{"compound": "Si_Al near the a-Al2O3/a-SiO2 interface", "system": "site in the amorphous Al2O3 film, 1.7 Å off interface 2, CN = 4 (O)", "method": "HISS", "remark": "one site in one model; includes a wider rearrangement of the stack; not converged with the cell's size; an unsure charge correction; the same calculation in HSE06 missed its lab check", "effective U for charge state 0 [eV]": -1.67}
{"compound": "quartz (silicon dioxide)", "space_group": "P3221, no. 154", "system": "(Hf_Si–Sn_Si) defect complex, charge +1, spin 1/2, about C1 symmetry, nucleus: Hf with 6 O at 1.89 to 2.76 Å, part of the defect, 2.28 Å from the atom with the most spin", "method": "DFT-HSE06", "local spin population from Voronoi analysis [electrons]": -0.013, "local s-channel spin population (PAW-sphere projection) [electrons]": -0.001, "p-projected spin magnetization within the atom's PAW sphere [electrons]": -0.001, "d-orbital spin population in the atom's PAW sphere [electrons]": -0.013}
{"compound": "initially bare amorphous InGaZnO4, after adsorbing 6.0 HBr per nm²", "system": "removal of one surface atom as H2O(g), 1.16 nm² cell", "method": "HSE06//r2SCAN+rVV10", "remark": "not checked against measurements; a rebuilt layer, which a real surface needn't reach; an upper bound; one patch of a glass that a learned potential made", "E_removal (easiest site found, any ligands from the surface) [eV]": 0.52}
{"compound": "bare Al(111)", "system": "ordered monolayer of the alkyne C8H6 (R-C≡CH → RCC* + ½ H2, R = phenyl), 3.63 molecules per nm², 1 per cell", "method": "optB88-vdW on rev-vdW-DF2 geometries", "remark": "this kind of calculation missed its lab check; such changes were mostly too negative; noisy by about 0.05 eV; a thicker slab binds a little more weakly", "ΔWF upon coating [eV]": -0.95}
{"compound": "shorted metal-ferroelectric-metal structure of Pca2_1 Hf0.5Zr0.5O2(001) with W(110) as top and bottom electrodes", "system": "8 cation planes thick, ordered alloy, bcc W strained to fit the film, single domain, polarization counted from cubic fluorite, with Ga in place of all the outermost cations and 1/2 O removed for each outermost cation at its top interface", "method": "PBEsol on r2SCAN+rVV10 geometries", "remark": "not checked against measurements; an interface reacted", "up-minus-down polarization difference in n-type SBH, averaged over both electrodes [eV]": -0.68, "energy per unit area for upward polarization relative to downward [J/m²]": -1.22}
{"compound": "gas-phase ligand-exchange reaction GeH2(CH2CH3)2 + Zn(C2H5)2 → GeH(CH2CH3)3 + ZnH(C2H5)", "method": "transition-state theory with Eckart tunneling on r2SCAN-D4//ωB97X-D3(BJ)", "remark": "not checked against measurements", "log₁₀ of the second-order rate constant (cm³ molecule⁻¹ s⁻¹) in the infinite-pressure limit at 100 °C": -32.8, "log₁₀ of the second-order rate constant (cm³ molecule⁻¹ s⁻¹) in the infinite-pressure limit at 200 °C": -29.3, "log₁₀ of the second-order rate constant (cm³ molecule⁻¹ s⁻¹) in the infinite-pressure limit at 300 °C": -27.0, "log₁₀ of the second-order rate constant (cm³ molecule⁻¹ s⁻¹) in the infinite-pressure limit at 400 °C": -25.4}
{"compound": "abstraction reaction H + Sb(N(CH3)2)3 → Sb(CH3NCH2)(N(CH3)2)2 + H2 (gas phase)", "method": "transition-state theory with Eckart tunneling on r2SCAN-D4//ωB97X-D3(BJ)", "log₁₀ of the second-order rate constant (cm³ molecule⁻¹ s⁻¹) in the infinite-pressure limit at 100 °C": -8.7, "log₁₀ of the second-order rate constant (cm³ molecule⁻¹ s⁻¹) in the infinite-pressure limit at 200 °C": -8.8, "log₁₀ of the second-order rate constant (cm³ molecule⁻¹ s⁻¹) in the infinite-pressure limit at 300 °C": -8.9, "log₁₀ of the second-order rate constant (cm³ molecule⁻¹ s⁻¹) in the infinite-pressure limit at 400 °C": -9.1}
{"compound": "the gas-phase dissociative ionization e⁻ + Fe(CO)3(OH2) → Fe(CO)3 + H2O⁺ + 2 e⁻", "method": "CCSD(T)//ωB97X-D3(BJ)", "remark": "not checked against measurements; some of this molecule's thresholds have a large triples correction; spin-contaminated", "0 K thermochemical limit for the reaction [eV]": 13.44}
{"compound": "an O vacancy with added H near the interface of Al2O3 on In-terminated InAs(001)", "system": "0.4 Å into the amorphous Al2O3 from interface 1, the upper cation-terminated (001) face of InAs against Al2O3", "method": "DFT-HSE06", "remark": "one site in one model", "total spin magnetic moment (q = 0) [μ_B]": 1, "shortest bond length of the H atom, to Al, charge state 0 [Å]": 1.680, "intrinsic atomic orbital (IAO) partial charge of H in charge state 0 [e]": -0.24, "maximum Hirshfeld spin moment on a single atom (In), charge state 0 [μ_B]": 0.36}
{"compound": "gaseous MoO2H(iPr-amd)", "system": "name: (N,N'-diisopropylacetamidinato)hydridodioxomolybdenum", "method": "binary-encounter-Bethe (BEB) theory on Hartree-Fock orbitals with an ωB97M-V threshold", "remark": "not checked against measurements", "peak electron-impact total ionization cross section (TICS) [Å²]": 29.3, "electron ionization (EI) cross-section peak energy [eV]": 82}
{"compound": "amorphous ternary oxide containing gallium and zinc in a mole ratio of 1 to 1", "system": "O atom (bonded to 2 Ga and 1 Zn; 2.01 Å from the defect) at an O vacancy (charge +2; the missing O was bonded to 1 Ga and 2 Zn; nearest metals Zn at 2.5 Å, Zn at 2.5 Å, Ga at 2.8 Å, Ga at 3.1 Å and Ga at 3.4 Å)", "method": "DFT-r2SCAN", "remark": "not checked against measurements; a learned potential made the glass; includes a lasting rearrangement of the glass; without the cell's charged background, about 0.2 eV higher per unit of positive charge; with the core hole its sign may differ", "initial-state oxygen 1s core-electron binding energy minus its mean value in the film without defects [eV]": -0.26, "initial-state contribution to the O 1s binding energy shift, referenced to the same atom with no defect present [eV]": 0.09}
{"compound": "F diffusion along the coherent interface of W(001) with TiN(001)", "system": "1:1 surface unit cells, twist angle 0°, in-plane strain in TiN of 5.9% and 5.9%", "method": "RPBE", "remark": "the same calculation in r2SCAN missed its lab check; an idealized interface", "E(substitutional F) − E(most stable F state there) [eV]": 0.73}
{"compound": "gallium(III) nitride", "system": "(Mn_Ga–V_Ga) defect complex, charge +2, spin 5/2, about Cs symmetry, nucleus: Mn with 4 N at 1.68 to 1.87 Å, part of the defect and with the most spin", "method": "DFT-HSE06", "remark": "a state with opposed spins is lower; the ground state is unsure", "local spin population from Voronoi analysis [electrons]": 2.209, "local s-channel spin population (PAW-sphere projection) [electrons]": 0.015, "p-projected spin magnetization within the atom's PAW sphere [electrons]": 0.002, "d-orbital spin population in the atom's PAW sphere [electrons]": 2.160}
{"compound": "RhSi", "space_group": "Pnma", "system": "Hf on Rh's site, rich limits set by the pure elements or spontaneous vacancies, ignoring other compounds", "method": "optB86b-vdW on r2SCAN geometries", "remark": "not checked against measurements; may not be converged with the cell's size", "defect formation energy of dissolved Hf, Rh-rich chemical potentials, bulk Hf reference [eV]": 1.40, "defect formation energy of dissolved Hf, Si-rich chemical potentials, bulk Hf reference [eV]": -0.17}
{"compound": "P substituting for C close to the interface of SiO2 with the polar 4H-SiC surfaces", "system": "at a depth of 3.8 Å in 4H-SiC, measured from interface 1 between its Si face (0001) and SiO2", "method": "HISS", "remark": "one site in one model; shallow levels aren't counted", "stable charge state q at EF = EV (4H-SiC) [e]": 1, "q(EF = EC), 4H-SiC [e]": 0.00}
{"compound": "surface reaction CH3CH(ads) + O(ads) → CH3C(ads) + OH(ads) on Ir(100)", "method": "harmonic transition-state theory on optB88-vdW//rev-vdW-DF2", "remark": "the same calculation in rev-vdW-DF2 missed its lab check on barriers; a lower minimum lies just before the saddle", "log10(kf/s⁻¹) at 200 °C, per site at unit coverages": 9.4, "log10(kf/s⁻¹) at 300 °C, per site at unit coverages": 10.0, "log10(kf/s⁻¹) at 400 °C, per site at unit coverages": 10.4}
{"compound": "amorphous 1:1:4 indium-gallium-zinc oxide", "system": "Zn atom (bonded to 4 O; 3.96 Å from the defect) at an O vacancy (charge 0; the missing O was bonded to 1 In and 2 Zn; nearest metals Zn at 1.6 Å, Zn at 1.7 Å, In at 1.8 Å, Zn at 2.8 Å and In at 3.0 Å)", "method": "HSE06 on r2SCAN geometries", "remark": "such values missed their lab check; a learned potential made the glass", "nuclear quadrupole coupling constant C_Q of ⁶⁷Zn [MHz]": -34.9}
{"compound": "tetragonal SrTiO3", "space_group": "I4/mcm", "system": "Ir on Ti's site, charge +2, spin 3/2, about C1 symmetry, nucleus: O with 1 Ir at 1.89 Å, 1 Ti at 2.13 Å and 2 Sr at 2.72 to 2.76 Å, 1.89 Å from the atom with the most spin", "method": "DFT-HSE06", "remark": "some of the distortion may be the host's own", "p-projected spin magnetization within the atom's PAW sphere [electrons]": 0.182}
{"compound": "amorphous In-Ga oxide (In:Ga = 1:1)", "system": "Ga atom (bonded to 4 O; 3.45 Å from the defect) at interstitial H (charge -1; as a hydroxyl; nearest metals Ga at 2.3 Å, Ga at 2.6 Å, In at 2.6 Å, In at 2.9 Å and Ga at 3.1 Å)", "method": "LAK on r2SCAN geometries", "remark": "such values missed their lab check; a learned potential made the glass; metals trap two of the electrons, and in HSE06 such forms are almost never as stable as charge +1; includes a lasting rearrangement of the glass", "⁷¹Ga quadrupole coupling C_Q (eQV_zz/h) [MHz]": -11.0}
{"compound": "amorphous ternary oxide containing gallium and zinc in a mole ratio of 1 to 5", "system": "Zn atom (bonded to 4 O; 2.71 Å from the defect) at an O vacancy (charge +2; the missing O was bonded to 5 Zn; nearest metals Zn at 2.3 Å, Zn at 2.3 Å, Zn at 2.4 Å, Zn at 2.6 Å and Zn at 2.7 Å)", "method": "HSE06 on r2SCAN geometries", "remark": "such values missed their lab check; a learned potential made the glass; includes a lasting rearrangement of the glass", "nuclear quadrupole coupling constant C_Q of ⁶⁷Zn [MHz]": 31.0}
{"compound": "cubic scandia", "space_group": "Ia-3, no. 206", "system": "(Al_Sc–V_Sc) defect complex, lowest-energy structure taken separately for each charge", "method": "DFT-r2SCAN", "remark": "the pair may not be bound; not checked against measurements", "lowest principal value of the defect elastic dipole, q = -3, Fermi energy at the valence-band maximum (expansion positive) [eV]": -1.7, "middle eigenvalue of the elastic dipole tensor, charge state -3, EF at the valence band maximum (positive for lattice expansion) [eV]": 0.5, "highest principal component of the elastic dipole tensor, P_max (charge state -3, Fermi level at the valence band maximum, positive for expansion of the host) [eV]": 7.3}
{"compound": "zinc-blende SiGe", "system": "Zn_Si, an ordered alloy, charge 0, spin 1, about C3v symmetry, nucleus: Si with 4 Ge at 2.39 to 2.41 Å, 4.68 Å from the atom with the most spin, mean of 3 alike", "method": "DFT-HSE06", "remark": "probably depends on the cell's size; the isotropic part lacks core polarization", "²⁹Si principal hyperfine coupling constant (smallest in magnitude) [MHz]": 0.11, "middle principal silicon-29 HFC value by magnitude [MHz]": -0.33, "silicon-29 hyperfine interaction along the principal axis of strongest coupling [MHz]": -3.56}
{"compound": "monoclinic HfO2", "space_group": "P21/c", "system": "Ba on Hf's site next to W on Hf's site, in its lowest form at each charge", "method": "DD-r2SCAN", "remark": "not checked against measurements", "relaxation volume for q = -2, EF at the VBM [Å³]": 21.3, "defect relaxation volume in charge state -2 at EF = E_CBM [Å³]": 18.8}
{"compound": "4H-SiC", "space_group": "P63mc", "system": "Cl on C's site next to vanadium (V, which isn't a vacancy) on Si's site, in its lowest form at each charge", "method": "DFT-r2SCAN", "remark": "not checked against measurements", "relaxation volume for q = +3, EF at the VBM [Å³]": 12.9, "defect relaxation volume in charge state +3 at EF = E_CBM [Å³]": 14.0, "linear strain dependence of the formation energy under in-plane biaxial tension on (001), defect charge +3, Fermi level pinned at the valence band edge [meV/%]": -552, "lowest slope of formation energy vs. tensile strain among defect orientations, uniaxial stress along [100], charge +3, Fermi level at the valence band maximum [meV/%]": -223, "upper limit over orientations of the formation energy vs. tensile strain slope, uniaxial stress along [100], charge +3, Fermi energy at the valence band edge [meV/%]": -217}
{"compound": "interstitial O in amorphous In-Ga-Zn oxide (In:Ga:Zn = 1:3:2)", "system": "at a site where it rests at charge 0 as a peroxide ion, with O bonded to Ga at 1.94 Å, Ga at 2.12 Å, and O bonded to Zn at 2.02 Å, Ga at 2.16 Å, Zn at 2.19 Å", "method": "HISS", "remark": "a learned potential made the glass; not checked against measurements, and a related check on crystals missed; a single hole may be bound too weakly; one site in one model; a lower form of another sort isn't counted", "Ec − ε(0/-1) [eV]": 1.71, "Ec − ε(-1/-2) [eV]": 2.52, "ε(0/-1) − Ev [eV]": 1.99, "ε(-1/-2) − Ev [eV]": 1.18}
{"compound": "monoclinic zirconium dioxide", "system": "(C_O–H_i) defect complex, charge +3, on the O site with 3 Zr at 2.05 to 2.16 Å, atom: O with 1 C at 1.46 Å and 3 Zr at 2.17 to 2.30 Å, 1.5 Å from the defect", "method": "r2SCAN ΔSCF", "remark": "such values missed their lab check", "O 1s XPS chemical shift vs. the equivalent site in the defect-free crystal [eV]": 2.42, "O 1s binding energy minus its site-averaged value in the defect-free lattice [eV]": 2.20, "initial-state O 1s binding-energy shift with respect to the corresponding site in the pristine crystal [eV]": 2.14, "final-state relaxation contribution to the O 1s BE shift from the perfect-lattice value at the same site [eV]": 0.28}
{"compound": "acetic-acid cleavage of the Si–N bond in Si(NHSiH3)2(OH)–NHSiH3 (Si3N4 cluster model) in aqueous solution", "system": "with 3 extra explicit water molecules and 1 M etchant, via an associative route", "method": "LC-ωPBE-D3(BJ)/SMD//B3LYP-D4", "remark": "this method missed its lab check", "G_rel of the reactant complex (RC) at 25 °C, with the infinitely separated reactants set to zero [kJ mol⁻¹]": 21.7, "Gibbs energy of activation Δ‡G for TS1 measured from the isolated reactants (formation of the Si-O bond, 25 °C) [kJ mol⁻¹]": 56.8, "ΔG(INT) vs. separated reactants (adduct, 25 °C) [kJ mol⁻¹]": 21.7, "Gibbs free energy of TS2 (Si–N bond cleavage) relative to the separated reactants at 25 °C [kJ mol⁻¹]": 39.5, "Gibbs energy ΔG of the post-reactive complex relative to the reactants at infinite separation (25 °C) [kJ mol⁻¹]": 8.5}
{"compound": "amorphous In2O3", "system": "O atom (bonded to 4 In; 3.40 Å from the defect) at interstitial H (charge -1; as a hydroxyl; nearest metals In at 2.6 Å, In at 2.7 Å, In at 2.7 Å, In at 2.9 Å and In at 3.5 Å)", "method": "DFT-r2SCAN", "remark": "such values missed their lab check; a learned potential made the glass; it may ionize in a larger cell; metals trap two of the electrons, and in HSE06 such forms are almost never as stable as charge +1; includes a lasting rearrangement of the glass", "¹⁷O C_Q [MHz]": 2.85, "electric field gradient asymmetry parameter": 0.86}
{"compound": "Al-adatom-stabilized clean AlN(000-1)-(2×2) surface", "system": "reaction NH2N(CH3)2(g) → NH2* + N(CH3)2* (dissociative adsorption; NH2 goes to the N rest atom and N(CH3)2 to the Al adatom) at an adatom and the nearest rest atom (bare Al and bare N), lateral cell area of 1.00 nm²", "method": "transition-state theory on RPBE//r2SCAN+rVV10", "remark": "r2SCAN+rVV10 missed its lab check on barriers", "log10 r (r in s⁻¹ per free site), from the gas phase at 1 Torr and 1100 °C": 2.1, "log10 r (r in s⁻¹ per free site), from the gas phase at 1 Torr and 1350 °C": 2.1, "log10 r (r in s⁻¹ per free site), from the gas phase at 1 Torr and 1600 °C": 2.1, "log10 of the rate coefficient in s⁻¹ for crossing the barrier out of the adsorbed state at 1100 °C": 8.6, "log10 of the rate coefficient in s⁻¹ for crossing the barrier out of the adsorbed state at 1350 °C": 9.3, "log10 of the rate coefficient in s⁻¹ for crossing the barrier out of the adsorbed state at 1600 °C": 9.9}
{"compound": "β-Si3N4(0001) terminated with 6.0 NH2/nm² and 6.0 NH/nm²", "system": "etch step (*N)SiF3 + HF(g) + HF(g) → *NH + HF(g) + SiF4(g) (HF breaking the last Si-N back bond, with a second HF as the proton's relay; once the site has reacted with 2 HF; the site also has a dative bond), A = 1.50 nm² per surface cell", "method": "rev-vdW-DF2//r2SCAN+rVV10", "remark": "r2SCAN+rVV10 missed its lab check on barriers; a higher saddle may lie on the way; a lower path may exist; the reference surface relaxed to a lower form; the saddle covers only a later part of the step", "ETS − E_separated reactants [eV]": 0.50}
{"compound": "Ca/Hf co-doped SrTiO3 perovskite (6 Ca replacing Sr and 6 Hf replacing Ti per 8 f.u.)", "system": "single quasirandom supercell, lattice fixed at its zero-stress parameters, P1 symmetry, a ≤ b ≤ c in pseudocubic notation, single-domain state at 0 K", "method": "DFT (LDA)", "remark": "the same calculation in r2SCAN+rVV10 missed its lab check; the perovskite cell's tilts and polarity may come from its cation order; the cell is polar, so this may be a frozen ferroelectric's response; omits the quantum motion that keeps real SrTiO3 non-polar", "isotropic average of the static dielectric tensor": 39.2, "static dielectric constant ε0 in the a direction": 53.3, "total (electronic + ionic) dielectric constant along b": 36.5, "static permittivity parallel to the c axis": 27.8}
{"compound": "amorphous HfO2 on monolayer WSe2", "system": "interstitial H (charge +1; 1.7 Å into the amorphous HfO2 from the interface; nearest its centre are H at 0.0 Å, O at 1.0 Å and O at 2.0 Å) in a stack", "method": "PBEsol on HSE06+D3(BJ) geometries", "remark": "atoms' shifts narrowly missed their lab check; one small model of the interface; includes a wider rearrangement of the stack", "defect-induced O 1s XPS binding energy shift in the initial-state approximation for the one atom of the higher-valued of 2 types located 3.6 Å from the center of the defect [eV]": 0.30, "defect-induced initial-state Se 3d CLS of a single atom at 3.7 Å from the centre of the defect [eV]": 0.05}